First-principles data

Compound & Symmetry & Functional & Plasma frequency [eV] & Rms Fermi velocity [×10⁵ m/s] & Resistivity times mean free path [×10⁻¹⁶ Ω m²] & Lowest plasma frequency [eV] & Highest plasma frequency [eV] & Resistivity times mean free path along best axis [×10⁻¹⁶ Ω m²] \\
\hline
RuRhPt & I4mm & r2SCAN & 7.71 & 6.19 & 5.32 & 6.20 & 8.36 & 4.43 \\